Simulation summary

We ran optB88-vdW on rev-vdW-DF2 geometries on an ordered monolayer of the carboxylic acid C5H10O2 (R-COOH → RCOO* + ½ H2, R = butyl) on bare (111)-oriented nickel surface (Γ = 5.5 molecules nm⁻², 2/cell) (remark: not checked against measurements; noisy by about 0.05 eV) and found that its work function of the unfunctionalized surface is 5.38 eV. When the reaction [Mo(OH)4(H2O)2] + C4H6O6 ⇌ [Mo(C4H3O6)(OH)(H2O)2] + 3 H2O in aqueous solution (ligand, in any protonation state: L-tartrate) is calculated with r²SCAN-D4/SMD//B3LYP-D4 with 12 explicit outer waters (remark: not checked against measurements, and ωB97M-V/SMD's mean absolute error on binding constants is 2.5 log units), the logarithm of the equilibrium constant (log_10 K) at 25 °C is 9.3. When a defect pair of substitutional Be on the Ga site and substitutional S on the N site in gallium(III) nitride (charge state 0, Cs symmetry) is calculated with r2SCAN, the average Be–N bond length over 3 bonds to the defect Be is 1.756 Å and the net integrated spin magnetization is 0 μ_B. We ran ωB97X-D3(BJ) on the transition state of the gas-phase ligand exchange Hf(N(CH3)2)4 + SiH2I2 → Hf(N(CH3)2)3I + SiH2IN(CH3)2 (singlet PES) and found that its imaginary frequency magnitude is 42 1/cm and its Hirshfeld charge of the first reactant fragment is 0.38 e. We ran ωB97X-D3(BJ) on the prereaction complex for gas-phase formation of Ti(NH2)4 and HBr from Ti(NH2)3Br and NH3 by protonolysis (spin multiplicity 1) and found that its entropy relative to the separated reactants at 298 K and 1 bar is -135.8 J/(mol K) and its Hirshfeld charge of the first reactant fragment is -0.23 e. When P42/nmc tetragonal ZrO2 containing 6.25% calcium and 6.25% molybdenum on the metal sites (zero stress, one Zr28Ca2Mo2O64 special quasirandom structure (SQS)) is calculated with HSE06 on r²SCAN+rVV10 geometries (remark: the same calculation in r2SCAN+rVV10 missed its lab check), the total energy difference with respect to the polar Pca2_1 polymorph is -23.3 meV per formula unit. When a surface Zn atom (bonded to 3 O, and to O of the adsorbate; level with the adsorbate-free surface's top heavy atom) beside intact adsorbed EtOH on bare wurtzite ZnO(10-10) (coverage 0.75 per nm²) is calculated with r²SCAN+rVV10, the smallest bonded Zn–O distance is 1.87 Å, the distance from Zn to its farthest bonded O neighbor is 2.00 Å and the zinc–oxygen bond distance to the adsorbate is 2.02 Å. We ran r²SCAN+rVV10 on P21/c Hf0.5Zr0.5O2 co-doped with 3.12% Y on the cation sublattice and 1.56% F on the anion sublattice (zero stress, one Zr16Hf15YO63F special quasirandom structure (SQS)) and found that its average QTAIM atomic charge of Y is 2.25 e, its average QTAIM atomic charge of Hf is 2.72 e, its average QTAIM atomic charge of Zr is 2.68 e, its average QTAIM atomic charge of O is -1.35 e and its average QTAIM atomic charge of F is -0.81 e. We ran harmonic transition-state theory on optB88-vdW//rev-vdW-DF2 on the reaction Ni(Me-amd)2* → Ni(CH3NC(CH3)NCH2)(Me-amd)* + H* on Al/Ni-terminated NiAl(110) precovered with 5.5 C2H5 per nm² (1.64 nm² cell, Me-amd: N,N'-dimethylacetamidinate) (remark: the same calculation in rev-vdW-DF2 missed its lab check on clean surfaces' barriers; the barrier may be far too high, as the path may not begin at the reactant's lowest pose; counts from the reactant's rearranged layer; the top may be too high, as its layer is in a higher form than the reactant's; the search may have missed a lower arrangement of the layer; getting through the layer probably has a higher barrier; may be too fast, as any rise to the separated fragments isn't counted) and found that its log10 γ (reaction probability per gas-phase collision with the surface, no blocking by the layer, 300 °C) is -17.5. When an O atom (bonded to 1 In, 1 Ga and 2 Zn; to 1 Ga and 2 Zn without the defect; 2.85 Å from the defect) at an O vacancy holding one H (charge -1; as H on metal; the missing O was bonded to 1 In, 1 Ga and 1 Zn; nearest metals In at 1.7 Å, Ga at 1.8 Å, Ga at 2.7 Å, Ga at 3.1 Å and In at 3.7 Å) in amorphous In-Ga-Zn oxide (In:Ga:Zn = 3:2:1) is calculated with r2SCAN (remark: not checked against measurements; a learned potential made the glass; metals trap two of the electrons, and in HSE06 such forms are almost never as stable as charge +1; includes a lasting rearrangement of the glass; without the cell's charged background, about 0.2 eV higher per unit of positive charge; with the core hole its sign may differ), the ΔE_B(O 1s, initial state) with respect to the pristine-film O average is 0.09 eV and the O 1s binding energy shift without final-state effects, relative to the same atom in the absence of the defect is 0.38 eV. When the etch step (*N)SiF3 + H2O(g) → *NH + SiF3(OH)(g) (H2O breaking the last Si-N back bond; once the site has reacted with 2 HF; the site also has a dative bond to *NH2) on β-Si3N4(10-10) surface with 4.5 NH2 groups and 4.5 NH groups per nm² (supercell cross-section 1.32 nm²) is calculated with HSE06-D3(BJ)//r²SCAN+rVV10 (remark: not checked against measurements; the by-product is still bonded), the energy of the adsorbed products relative to the separated reactants is -1.02 eV and the desorption energy E_des of the volatile product is 1.10 eV. We ran rev-vdW-DF2 on r²SCAN+rVV10 geometries on Cd adatom on a free-standing InSe monolayer containing a single top-layer Se vacancy (remark: the same calculation in r2SCAN+rVV10 missed its lab check; a lower state that displaces an atom of the sheet isn't counted) and found that its binding strength at the deepest site, measured from the isolated atom (positive if bound) is 0.24 eV and its most favourable site energy, adatom on the perfect sheet taken as zero is -0.09 eV. When Pb-substituted ZnO (P63mc, Zn-site dopant fraction 6.25%, dopant concentration 2.6×10²¹ cm⁻³) (non-SOC calculation, ordered array of neutral impurities, host at its undoped r2SCAN lattice constants) is calculated with HSE06 on r²SCAN geometries (remark: not checked against measurements), the folding-corrected conduction band slope dE/dk relative to the undoped band's, at the energy one electron per dopant would fill up to is 0.85, the fraction of spectral weight remaining in the unfolded conduction band at the one-electron-per-dopant filling level is 59 %, the fraction of conduction-band weight on lead at the level one electron per dopant would fill to is 11 % and the contribution of the replaced host atom to the conduction band before doping, at the Fermi level for one electron per dopant is 2.7 %. When SiH4(ads) on Mo3Si(110) with Si termination and a precoverage of 17.7 Si/nm² (cell cross-section 1.35 nm^2) is calculated with optB88-vdW//rev-vdW-DF2 (remark: the same calculation in rev-vdW-DF2 missed its lab check on clean surfaces; the search may have missed a lower arrangement of the layer), the adsorption energy, with more negative values meaning stronger binding is -0.40 eV. When the gas-phase ion-pair formation e⁻ + AlH(NMe2) → AlH⁻ + NMe2⁺ (rearranged) + e⁻ is calculated with B2GP-PLYP-D3(BJ)//ωB97X-D3(BJ) (remark: not checked against measurements), the thermodynamic threshold (T = 0 K) is 8.17 eV. When an O atom (bonded to 2 Ga and 1 Zn; 2.82 Å from the defect) at an O vacancy holding one H (charge +1; as H on metal; the missing O was bonded to 3 Ga; nearest metals Ga at 1.8 Å, Ga at 1.9 Å, Ga at 2.5 Å, Zn at 3.4 Å and Zn at 3.6 Å) in a-GaZnO (Ga:Zn = 1:2) is calculated with r2SCAN (remark: such values missed their lab check; a learned potential made the glass; includes a lasting rearrangement of the glass), the ¹⁷O NMR quadrupolar coupling parameter C_Q is 6.17 MHz and the asymmetry η_Q of the quadrupole coupling tensor is 0.53. When gaseous RuH(CO) (name: carbonylhydridoruthenium) is calculated with binary-encounter-Bethe (BEB) theory on G0W0 levels//ωB97X-D3(BJ) (remark: not checked against measurements), the total cross section for ionization by electron impact at 8 eV is 0.00647 Å², the total cross section for ionization by electron impact at 10 eV is 0.607 Å², the total cross section for ionization by electron impact at 12 eV is 1.54 Å², the total cross section for ionization by electron impact at 15 eV is 2.96 Å², the total cross section for ionization by electron impact at 20 eV is 5.29 Å² and the total cross section for ionization by electron impact at 30 eV is 8.23 Å². When interstitial O near the interface of amorphous HfO2 on amorphous In2O3 (2.3 Å into the amorphous In2O3 from interface 2, bonded to 1 In + 1 O at charge +2, bonded to 3 In at charge -2) is calculated with TASK (remark: one site in one model; not converged with the cell's size; the same calculation in HSE06 missed its lab check), the effective correlation energy U_eff at charge state +1 is 0.26 eV. We ran a mean-field microkinetic model on r²SCAN+rVV10//rev-vdW-DF2 (worse than guessing on published processes) on thermal ALD of TiSi on Si-terminated TiSi(210) (axes b < c < a) from TiCpCl3, then SiH3CH3 (doses: 10 Pa for 2 s then 100 Pa for 10 s, with 5 s purges) (remark: this model missed its lab check; the model has no sink for the precursor's carbon, so any that stays limits growth; some by-products' volatility is assumed; no growth of TiSi, with solid SiC favoured; that may be false, as this functional puts deposition too far uphill) and found that its net Si gain per ALD cycle at a substrate temperature of 200 °C is 0.00 atoms/nm², its net Ti gain per ALD cycle at a substrate temperature of 200 °C is 0.00 atoms/nm², its net Si gain per ALD cycle at a substrate temperature of 400 °C is 0.00 atoms/nm² and its net Ti gain per ALD cycle at a substrate temperature of 400 °C is 0.00 atoms/nm². We ran LAK on r²SCAN geometries on an O atom (bonded to 4 In; 3.92 Å from the defect) at interstitial H (charge +1; as a hydroxyl; nearest metals In at 2.5 Å, In at 2.6 Å, In at 2.8 Å, Ga at 2.8 Å and In at 3.1 Å) in a-InGaO (In:Ga = 2:1) (remark: such values missed their lab check; a learned potential made the glass) and found that its ¹⁷O NMR quadrupolar coupling parameter C_Q is 2.18 MHz. We ran r2SCAN on an O atom (bonded to 2 In and 2 Ga at 1.83 to 2.36 Å) in a-InGaO (In:Ga = 1:5) (no defects, quench #3) (remark: such values missed their lab check; a learned potential made the glass) and found that its ¹⁷O NMR quadrupolar coupling parameter C_Q is -3.70 MHz and its asymmetry η_Q of the quadrupole coupling tensor is 0.72. When the second transition state in the aqueous cleavage of the Si-O bond of Si(CF3)(OH)2-OSiH3 (a cluster model of a low-k film or a silane's monolayer) by F⁻ (3 further explicit waters, etchant at 1 mol/L, associative path; at this point: Si-O breaks) is calculated with B3LYP-D4/C-PCM, the interatomic distance r(Si-O) for the bond to the departing group is 2.708 Å and the imaginary frequency magnitude is 84 1/cm. We ran ωB97X-D3(BJ) on the prereaction complex for gas-phase formation of BCl(OH)2 and HCl from BCl2OH and H2O by protonolysis (spin multiplicity 1) and found that its entropy relative to the separated reactants at 298 K and 1 bar is -116.1 J/(mol K) and its Hirshfeld charge of the first reactant fragment is -0.11 e. When GaP (space group F-43m) doped with 7.7×10²⁰ cm⁻³ Ge occupying 3.12% of the P sublattice (non-SOC calculation, ordered array of neutral impurities, host at its undoped r2SCAN lattice constants) is calculated with r2SCAN (remark: the same calculation in HSE06 missed its lab check), the calculated E_g(charged) − E_g(neutral) for the undoped host with as many holes in jellium is 0.024 eV, the m*_opt (undoped host + jellium, same hole concentration) is 0.458 m_0 and the unscreened plasma energy of the undoped host at the same hole concentration with a jellium background is 1.52 eV. When oxygen vacancy in amorphous In–Mg–O (In:Mg = 5:1) (20 potential electron traps sampled, Fermi level at the conduction band bottom) is calculated with HISS (remark: a learned potential made the glass; not checked against measurements), the fraction of sites for which q = +2 is the stable charge state is 70 % and the fraction of sites for which q = 0 is the stable charge state is 30 %. We ran G0W0@ωB97X-D3(BJ)//ωB97X-D3(BJ) on gaseous TaS (name: tantalum monosulfide) (remark: not checked against measurements; a ground state's spin is unsure) and found that its ionization energy of occupied level 1, counted from the highest, degenerate levels grouped is 7.4 eV, its ionization energy of occupied level 2, counted from the highest, degenerate levels grouped is 7.8 eV, its ionization energy of occupied level 3, counted from the highest, degenerate levels grouped is 8.1 eV, its ionization energy of occupied level 4, counted from the highest, degenerate levels grouped is 10.2 eV, its ionization energy of occupied level 5, counted from the highest, degenerate levels grouped is 11.1 eV and its ionization energy of occupied level 6, counted from the highest, degenerate levels grouped is 20.2 eV. We ran rev-vdW-DF2 on atomic Cl adsorbed on Al-terminated Al3Ti(110) precovered with 5.7 Al(CH3) per nm² (1.4 nm² cell) (remark: an adsorbed state may be short-lived; the layer has a lower arrangement that the search missed; the search may have missed a lower arrangement of the layer) and found that its shortest adsorbate-to-substrate Cl–Al bond distance is 2.38 Å. We ran HSE06 ΔSCF on r²SCAN+rVV10 geometries on a surface C atom (bonded to 3 C, and to O of the adsorbate; 0.1 Å above the adsorbate-free surface's top heavy atom) beside intact adsorbed acetylacetone (enol) on clean diamond(100) in the symmetric-dimer (2×1) structure (surface coverage 0.99 nm⁻²) (remark: at best metastable, as a reacted form is lower) and found that its C 1s binding energy (referenced to the vacuum level of the adsorbate-free surface, calibrated to one measured line) is 291.95 eV and its carbon 1s core-electron binding energy shift (ΔCEBE) from the same level in the substrate is 0.95 eV. We ran ωB97M-V//ωB97X-D3(BJ) on the gas-phase dissociation Co(CO)2(NO)(PMe3)⁻ → Co(CO)2(PMe3) + NO⁻ (remark: not checked against measurements; spin-contaminated) and found that its ΔE_diss(0 K) is 2.20 eV. When the band of the symmetric C-H stretch of CH3 bonded to Si (2 modes per cell) at the reacting site after the step O-H* + SiMe3(NEt2) → O-SiMe2(NEt2)* + CH4 on hydroxylated α-cristobalite SiO2(101) (single silanols, 4.9 OH/nm²) (supercell cross-section 1.6 nm²) is calculated with r²SCAN+rVV10 (remark: such values missed their lab check in r2SCAN+rVV10; the product may have lower forms), the ω_harm (intensity-weighted mean) is 3018 1/cm, the fundamental frequency in the Morse oscillator model is 2892 1/cm and the harmonic wavenumber with deuterium substituted for hydrogen is 2168 1/cm. When a defect pair of substitutional C on the O site and substitutional Nb on the Hf site in monoclinic hafnium dioxide (#14) (charge -2, spin 1/2, on the O site with 4 Hf at a mean 2.20 Å, about C1 symmetry, nucleus: O with 2 Hf at 2.03 to 2.09 Å and 1 Nb at 2.10 Å, 2.1 Å from the atom with the most spin) is calculated with r²SCAN on HSE06 geometries (remark: in a test radical the isotropic part was over 25% off the all-electron value), the isotropic hyperfine interaction with the oxygen-17 nucleus is -0.42 MHz and the ¹⁷O anisotropic hfi parameter (A∥ − a)/2 is -2.56 MHz. When an In atom (bonded to 6 O; 3.00 Å from the defect) at an O vacancy holding one H (charge -1; as H on metal; the missing O was bonded to 1 In and 2 Ga; nearest metals Ga at 1.6 Å, Ga at 1.6 Å, In at 2.3 Å, In at 3.4 Å and Ga at 3.6 Å) in amorphous In-Ga oxide (In:Ga = 1:1) is calculated with r2SCAN (remark: such values missed their lab check, which had only other elements; a learned potential made the glass; metals trap two of the electrons, and in HSE06 such forms are almost never as stable as charge +1), the indium-115 quadrupolar coupling C_Q is -235 MHz and the asymmetry η_Q of the quadrupole coupling tensor is 0.38.